Simulation summary

When an O atom (bonded to 4 Zn; 3.85 Å from the defect) at interstitial H (charge +1; as a hydroxyl; nearest metals Zn at 2.3 Å, Ga at 2.5 Å, Ga at 2.6 Å, Zn at 2.7 Å and Ga at 3.1 Å) in amorphous InGaZnO_x (In/Ga/Zn molar ratio 1/3/6) is calculated with r2SCAN meta-GGA (remark: such values missed their lab check; a learned potential made the glass), the ¹⁷O QCC (C_Q) is -1.08 MHz and the electric-field-gradient (EFG) asymmetry η is 0.21.

We ran LAK on r²SCAN geometries on an O atom (bonded to 3 Ga at 1.87 to 1.93 Å) in indium gallium oxide (amorphous, 1 In per 1 Ga) (no defects, quench #5) (remark: such values missed their lab check; a learned potential made the glass) and found that its ¹⁷O QCC (C_Q) is 5.98 MHz.

We ran r²SCAN with semicore states on an O atom (bonded to 3 Zn at 1.87 to 1.91 Å) in indium zinc oxide (amorphous, 1 In per 2 Zn) (no defects, quench #6) (remark: such values missed their lab check; a learned potential made the glass) and found that its ¹⁷O QCC (C_Q) is 4.94 MHz.

We ran r2SCAN meta-GGA on an O atom (bonded to 2 In and 2 Zn; 2.56 Å from the defect) at an O vacancy holding one H (charge +1; as H on metal; the missing O was bonded to 4 In; nearest metals In at 2.1 Å, In at 2.2 Å, In at 2.4 Å, In at 2.8 Å and Zn at 3.7 Å) in indium zinc oxide (amorphous, 2 In per 1 Zn) (remark: such values missed their lab check; a learned potential made the glass; the structure isn't a minimum in HSE06) and found that its ¹⁷O QCC (C_Q) is 3.14 MHz and its electric-field-gradient (EFG) asymmetry η is 0.64.

We ran HSE06 on r²SCAN geometries on an O atom (bonded to 2 In and 2 Zn; 3.25 Å from the defect) at an O vacancy (charge +2; the missing O was bonded to 2 In and 2 Zn; nearest metals Zn at 2.2 Å, In at 2.2 Å, Zn at 2.6 Å, In at 2.6 Å and Ga at 3.3 Å) in amorphous InGaZnO_x (In/Ga/Zn molar ratio 5/1/6) (remark: such values missed their lab check; a learned potential made the glass) and found that its ¹⁷O QCC (C_Q) is 2.23 MHz.

When an O atom (bonded to 4 Zn; 3.57 Å from the defect) at interstitial H (charge -1; as a hydroxyl; nearest metals Zn at 2.4 Å, Ga at 2.4 Å, Zn at 2.5 Å, Zn at 2.7 Å and Zn at 2.7 Å) in amorphous Ga-Zn oxide (Ga:Zn = 1:5) is calculated with LAK on r²SCAN geometries (remark: such values missed their lab check; a learned potential made the glass; metals trap two of the electrons, and in HSE06 such forms are almost never as stable as charge +1; includes a lasting rearrangement of the glass; the sign means little, as η is near 1), the ¹⁷O QCC (C_Q) is 1.18 MHz.

We ran LAK on r²SCAN geometries on an O atom (bonded to 3 In and 1 Zn; 2.60 Å from the defect) at an O vacancy holding one H (charge -1; as H on metal; the missing O was bonded to 2 In and 2 Zn; nearest metals Zn at 1.5 Å, In at 1.7 Å, Zn at 2.1 Å, In at 2.5 Å and In at 3.5 Å) in amorphous InGaZnO_x (In/Ga/Zn molar ratio 2/1/3) (remark: such values missed their lab check; a learned potential made the glass; it may ionize in a larger cell; metals trap two of the electrons, and in HSE06 such forms are almost never as stable as charge +1) and found that its ¹⁷O QCC (C_Q) is 2.60 MHz.

When an O atom (bonded to 2 Ga and 1 Zn; 2.84 Å from the defect) at an O vacancy (charge 0; the missing O was bonded to 3 Ga; nearest metals Ga at 1.5 Å, Ga at 1.6 Å, Ga at 2.3 Å, Ga at 3.4 Å and Ga at 3.4 Å) in gallium zinc oxide (amorphous, 5 Ga per 1 Zn) is calculated with LAK on r²SCAN geometries (remark: such values missed their lab check; a learned potential made the glass), the ¹⁷O QCC (C_Q) is 4.71 MHz.

We ran r2SCAN meta-GGA on an O atom (bonded to 2 In and 2 Ga; 3.02 Å from the defect) at an O vacancy holding one H (charge -1; as H on metal; the missing O was bonded to 2 In and 1 Ga; nearest metals In at 2.0 Å, Ga at 2.2 Å, In at 2.3 Å, In at 3.4 Å and Ga at 3.6 Å) in amorphous InGaZnO_x (In/Ga/Zn molar ratio 3/1/1) (remark: such values missed their lab check; a learned potential made the glass; metals trap two of the electrons, and in HSE06 such forms are almost never as stable as charge +1) and found that its ¹⁷O QCC (C_Q) is 4.41 MHz and its electric-field-gradient (EFG) asymmetry η is 0.53.

When an O atom (bonded to 2 In and 2 Zn at 1.97 to 2.34 Å) in indium zinc oxide (amorphous, 5 In per 1 Zn) (no defects, quench #4) is calculated with LAK on r²SCAN geometries (remark: such values missed their lab check; a learned potential made the glass), the ¹⁷O QCC (C_Q) is 2.15 MHz.

When an O atom (bonded to 3 Ga; 2.57 Å from the defect) at an O vacancy (charge 0; the missing O was bonded to 3 Ga; nearest metals Ga at 2.1 Å, Ga at 2.1 Å, Ga at 2.3 Å, Ga at 3.0 Å and Ga at 3.2 Å) in amorphous Ga2O3 is calculated with r2SCAN meta-GGA (remark: such values missed their lab check; a learned potential made the glass), the ¹⁷O QCC (C_Q) is 7.12 MHz and the electric-field-gradient (EFG) asymmetry η is 0.26.

We ran r2SCAN meta-GGA on an O atom (bonded to 1 In and 2 Ga; 3.61 Å from the defect) (the lower in coupling of 2 such) at an O vacancy with one H 2.7 Å away (charge -1; as H on metal; the missing O was bonded to 1 In and 2 Ga; the metals nearest to the vacant site are Ga at 0.8 Å, In at 2.3 Å, Ga at 2.8 Å, Ga at 3.2 Å and Ga at 3.5 Å) in indium gallium oxide (amorphous, 1 In per 2 Ga) (remark: such values missed their lab check; a learned potential made the glass; metals trap two of the electrons, and in HSE06 such forms are almost never as stable as charge +1) and found that its ¹⁷O QCC (C_Q) is -2.15 MHz and its electric-field-gradient (EFG) asymmetry η is 0.59.

We ran LAK on r²SCAN geometries on an O atom (bonded to 1 In, 2 Ga and 1 Zn at 1.88 to 2.33 Å) in amorphous InGaZnO_x (In/Ga/Zn molar ratio 2/3/1) (no defects, quench #6) (remark: such values missed their lab check; a learned potential made the glass) and found that its ¹⁷O QCC (C_Q) is 3.79 MHz.

When an O atom (bonded to 1 In and 3 Zn; to 1 In and 2 Zn without the defect; 3.98 Å from the defect) at interstitial H (charge -1; as a hydroxyl; nearest metals Zn at 2.3 Å, Zn at 2.4 Å, Zn at 2.5 Å, Zn at 2.5 Å and Zn at 2.5 Å) in indium zinc oxide (amorphous, 1 In per 3 Zn) is calculated with HSE06 on r²SCAN geometries (remark: such values missed their lab check; a learned potential made the glass; it may ionize in a larger cell; metals trap two of the electrons, and in HSE06 such forms are almost never as stable as charge +1; the sign means little, as η is near 1), the ¹⁷O QCC (C_Q) is 2.21 MHz.

When an O atom (bonded to 1 In and 2 Ga; 2.57 Å from the defect) at an O vacancy holding one H (charge +1; as H on metal; the missing O was bonded to 1 In and 2 Ga; nearest metals Ga at 1.7 Å, In at 2.7 Å, Ga at 2.9 Å, Ga at 3.0 Å and Zn at 3.1 Å) in amorphous InGaZnO_x (In/Ga/Zn molar ratio 1/2/1) is calculated with HSE06 on r²SCAN geometries (remark: such values missed their lab check; a learned potential made the glass), the ¹⁷O QCC (C_Q) is 5.85 MHz.

When an O atom (bonded to 2 In and 1 Ga; 3.71 Å from the defect) at an O vacancy holding one H (charge +1; as H on metal; the missing O was bonded to 2 In, 1 Ga and 1 Zn; nearest metals Ga at 1.8 Å, Zn at 2.1 Å, In at 2.2 Å, In at 2.5 Å and In at 3.4 Å) in amorphous In-Ga-Zn oxide (In:Ga:Zn = 3:2:1) is calculated with HSE06 on r²SCAN geometries (remark: such values missed their lab check; a learned potential made the glass), the ¹⁷O QCC (C_Q) is 4.70 MHz.

We ran r2SCAN meta-GGA on an O atom (bonded to 1 In and 3 Zn; to 1 In and 4 Zn without the defect; 2.75 Å from the defect) at an O vacancy holding one H (charge -1; as H on metal; the missing O was bonded to 2 In and 1 Zn; nearest metals In at 1.8 Å, In at 1.9 Å, Zn at 2.2 Å, Ga at 3.3 Å and Zn at 3.5 Å) in amorphous InGaZnO4 (cooled at 3 K/ps) (remark: such values missed their lab check; a learned potential made the glass; it may ionize in a larger cell; metals trap two of the electrons, and in HSE06 such forms are almost never as stable as charge +1) and found that its ¹⁷O QCC (C_Q) is 2.09 MHz and its electric-field-gradient (EFG) asymmetry η is 0.81.

We ran HSE06 on r²SCAN geometries on an O atom (bonded to 3 Ga; 3.08 Å from the defect) at interstitial H (charge -1; as a hydroxyl; nearest metals Ga at 2.2 Å, Ga at 2.4 Å, In at 2.7 Å, In at 3.0 Å and Ga at 3.2 Å) in indium gallium oxide (amorphous, 1 In per 5 Ga) (remark: such values missed their lab check; a learned potential made the glass; metals trap two of the electrons, and in HSE06 such forms are almost never as stable as charge +1; includes a lasting rearrangement of the glass) and found that its ¹⁷O QCC (C_Q) is 6.34 MHz.

We ran LAK on r²SCAN geometries on an O atom (bonded to 1 Ga and 2 Zn; to 2 Ga and 2 Zn without the defect; 3.09 Å from the defect) at interstitial H (charge -1; as a hydroxyl; nearest metals Zn at 2.4 Å, Zn at 2.4 Å, Zn at 2.5 Å, Zn at 2.6 Å and Ga at 2.7 Å) in amorphous Ga-Zn oxide (Ga:Zn = 1:1) (remark: such values missed their lab check; a learned potential made the glass; metals trap two of the electrons; includes a lasting rearrangement of the glass) and found that its ¹⁷O QCC (C_Q) is -4.24 MHz.

When an O atom (bonded to 3 Ga; 2.53 Å from the defect) at an O vacancy holding two H (charge 0; as two H on metals; the missing O was bonded to 3 Ga; nearest metals Ga at 1.8 Å, Ga at 2.1 Å, Ga at 2.2 Å, Zn at 3.4 Å and Ga at 3.5 Å) in gallium zinc oxide (amorphous, 2 Ga per 1 Zn) is calculated with HSE06 on r²SCAN geometries (remark: such values missed their lab check; a learned potential made the glass), the ¹⁷O QCC (C_Q) is 5.81 MHz.

We ran HSE06 on r²SCAN geometries on an O atom (bonded to 3 Ga; 2.83 Å from the defect) at an O vacancy holding two H (charge +2; as one H on metal and a hydroxyl; the missing O was bonded to 1 In, 1 Ga and 1 Zn; nearest metals Ga at 2.0 Å, In at 2.2 Å, Zn at 2.2 Å, Ga at 3.2 Å and Ga at 3.8 Å) in amorphous InGaZnO_x (In/Ga/Zn molar ratio 1/4/1) (remark: such values missed their lab check; a learned potential made the glass) and found that its ¹⁷O QCC (C_Q) is 5.63 MHz.

When an O atom (bonded to 1 In, 1 Ga and 1 Zn; 3.57 Å from the defect) at an O vacancy (charge +2; the missing O was bonded to 1 In and 2 Zn; nearest metals Zn at 1.9 Å, Zn at 2.2 Å, Zn at 2.6 Å, In at 3.0 Å and In at 3.4 Å) in amorphous InGaZnO_x (In/Ga/Zn molar ratio 1/1/4) is calculated with LAK on r²SCAN geometries (remark: such values missed their lab check; a learned potential made the glass), the ¹⁷O QCC (C_Q) is 3.71 MHz.

We ran r2SCAN meta-GGA on an O atom (bonded to 3 In; 3.16 Å from the defect) at an O vacancy with one H 2.6 Å away (charge -1; as H on metal; the missing O was bonded to 2 In and 2 Zn; the metals nearest to the vacant site are Zn at 1.6 Å, In at 1.9 Å, In at 2.1 Å, Zn at 2.5 Å and Zn at 3.5 Å) in amorphous InGaZnO_x (In/Ga/Zn molar ratio 2/1/1) (remark: such values missed their lab check; a learned potential made the glass; metals trap two of the electrons, and in HSE06 such forms are almost never as stable as charge +1) and found that its ¹⁷O QCC (C_Q) is 4.84 MHz and its electric-field-gradient (EFG) asymmetry η is 0.30.

We ran r²SCAN with semicore states on an O atom (bonded to 1 Ga and 2 Zn at 1.83 to 1.96 Å) in gallium zinc oxide (amorphous, 1 Ga per 2 Zn) (no defects, quench #3) (remark: such values missed their lab check; a learned potential made the glass) and found that its ¹⁷O QCC (C_Q) is 4.42 MHz.

When an O atom (bonded to 3 In; 3.21 Å from the defect) at interstitial H (charge -1; as H on metal; nearest metals Zn at 1.8 Å, In at 1.9 Å, In at 2.9 Å, In at 3.3 Å and In at 3.4 Å) in amorphous In-Ga-Zn oxide (In:Ga:Zn = 10:1:1) is calculated with LAK on r²SCAN geometries (remark: such values missed their lab check; a learned potential made the glass; the structure isn't a minimum in HSE06; usually not the lowest form at this charge), the ¹⁷O QCC (C_Q) is 5.19 MHz.

We ran r2SCAN meta-GGA on an O atom (bonded to 2 In and 2 Zn; 2.89 Å from the defect) at an O vacancy (charge +2; the missing O was bonded to 2 In and 2 Zn; nearest metals In at 2.4 Å, In at 2.7 Å, Zn at 2.7 Å, Zn at 2.7 Å and Zn at 2.7 Å) in indium zinc oxide (amorphous, 1 In per 1 Zn) (remark: such values missed their lab check; a learned potential made the glass; the sign means little, as η is near 1) and found that its ¹⁷O QCC (C_Q) is -2.09 MHz and its electric-field-gradient (EFG) asymmetry η is 0.95.

We ran LAK on r²SCAN geometries on an O atom (bonded to 2 In and 2 Zn; 3.21 Å from the defect) at an O vacancy (charge +2; the missing O was bonded to 2 In and 2 Zn; nearest metals In at 2.2 Å, Zn at 2.2 Å, In at 2.4 Å, Zn at 2.5 Å and Zn at 3.2 Å) in indium zinc oxide (amorphous, 1 In per 5 Zn) (remark: such values missed their lab check; a learned potential made the glass; the structure isn't a minimum in HSE06) and found that its ¹⁷O QCC (C_Q) is 4.41 MHz.

We ran HSE06 on r²SCAN geometries on an O atom (bonded to 2 In and 1 Ga; 2.68 Å from the defect) at interstitial H (charge -1; as H on metal; nearest metals Ga at 1.6 Å, Zn at 1.8 Å, In at 2.5 Å, Zn at 2.7 Å and Ga at 3.1 Å) in amorphous InGaZnO_x (In/Ga/Zn molar ratio 4/1/1) (remark: such values missed their lab check; a learned potential made the glass; usually not the lowest form at this charge; includes a lasting rearrangement of the glass) and found that its ¹⁷O QCC (C_Q) is 5.98 MHz.

We ran r2SCAN meta-GGA on an O atom (bonded to 2 In and 1 Zn; 3.02 Å from the defect) at an O vacancy holding two H (charge +2; as one H on metal and a hydroxyl; the missing O was bonded to 2 In, 1 Ga and 1 Zn; nearest metals In at 2.2 Å, Zn at 2.2 Å, In at 2.3 Å, Ga at 2.3 Å and In at 3.4 Å) in amorphous InGaZnO_x (In/Ga/Zn molar ratio 5/1/3) (remark: such values missed their lab check; a learned potential made the glass) and found that its ¹⁷O QCC (C_Q) is 4.94 MHz and its electric-field-gradient (EFG) asymmetry η is 0.59.

We ran HSE06 on r²SCAN geometries on an O atom (bonded to 1 Ga and 3 Zn; 3.65 Å from the defect) at interstitial H (charge -1; as H on metal; nearest metals Zn at 1.7 Å, Zn at 1.7 Å, In at 3.2 Å, In at 3.2 Å and Zn at 3.5 Å) in amorphous InGaZnO_x (In/Ga/Zn molar ratio 2/1/2) (remark: such values missed their lab check; a learned potential made the glass; usually not the lowest form at this charge; the sign means little, as η is near 1) and found that its ¹⁷O QCC (C_Q) is -3.09 MHz.

We ran LAK on r²SCAN geometries on an O atom (bonded to 3 In and 1 Zn; 2.89 Å from the defect) at an O vacancy with one H 4.4 Å away (charge -1; as H on metal; the missing O was bonded to 3 In; the metals nearest to the vacant site are In at 1.5 Å, In at 2.2 Å, Ga at 2.5 Å, In at 2.7 Å and In at 3.5 Å) in amorphous InGaZnO_x (In/Ga/Zn molar ratio 3/1/2) (remark: such values missed their lab check; a learned potential made the glass; it may ionize in a larger cell; metals trap two of the electrons, and in HSE06 such forms are almost never as stable as charge +1; includes a lasting rearrangement of the glass) and found that its ¹⁷O QCC (C_Q) is 1.85 MHz.

We ran r2SCAN meta-GGA on an O atom (bonded to 4 In; 2.66 Å from the defect) at an O vacancy (charge 0; the missing O was bonded to 4 In; nearest metals In at 1.8 Å, In at 1.9 Å, In at 2.2 Å, In at 2.9 Å and In at 3.5 Å) in In$_2$O$_3$ in the amorphous phase (remark: such values missed their lab check; a learned potential made the glass; it may ionize in a larger cell; the sign means little, as η is near 1) and found that its ¹⁷O QCC (C_Q) is 2.31 MHz and its electric-field-gradient (EFG) asymmetry η is 0.98.